First-principles data

- TaTcIrAl (F-43m, No. 216): PBEsol (remark: without LO-TO splitting) maximum zone-center phonon frequency (no LO-TO splitting) 303 cm⁻¹
- BaScZn2 (P4/mmm, No. 123): PET-OMAD-S (machine-learned potential) (remark: without LO-TO splitting) maximum zone-center phonon frequency (no LO-TO splitting) 186 cm⁻¹
- Pt7Ag5 (C2/m): PBEsol (remark: without LO-TO splitting) maximum zone-center phonon frequency (no LO-TO splitting) 212 cm⁻¹
- RhPtNi2 (I-4m2, No. 119): PBEsol (remark: without LO-TO splitting) maximum zone-center phonon frequency (no LO-TO splitting) 252 cm⁻¹
- RhPt5 (P4/mmm, No. 123): PBEsol (remark: without LO-TO splitting) maximum zone-center phonon frequency (no LO-TO splitting) 215 cm⁻¹
- Ca2Rh6B (Fm-3m): PBEsol (remark: without LO-TO splitting) maximum zone-center phonon frequency (no LO-TO splitting) 539 cm⁻¹
- RbNaMgO2 (C2/c): SevenNet-l3i5 (machine-learned potential) (remark: without LO-TO splitting) maximum zone-center phonon frequency (no LO-TO splitting) 537 cm⁻¹
- LaCuZnGa2 (I-4m2, No. 119): PBEsol (remark: without LO-TO splitting) maximum zone-center phonon frequency (no LO-TO splitting) 215 cm⁻¹
- Co2Pd2Ni3 (R3m, No. 160): EAM (force field) (remark: without LO-TO splitting) maximum zone-center phonon frequency (no LO-TO splitting) 303 cm⁻¹
- BaCa4Zn (P4/mmm, No. 123): PET-OMAD-S (machine-learned potential) (remark: without LO-TO splitting) maximum zone-center phonon frequency (no LO-TO splitting) 168 cm⁻¹
- Y2CuAs2 (P63/mmc, No. 194): PBEsol (remark: without LO-TO splitting) maximum zone-center phonon frequency (no LO-TO splitting) 258 cm⁻¹
- K2CuO2 (I4/mmm, No. 139): SevenNet-0 (machine-learned potential) (remark: without LO-TO splitting) maximum zone-center phonon frequency (no LO-TO splitting) 728 cm⁻¹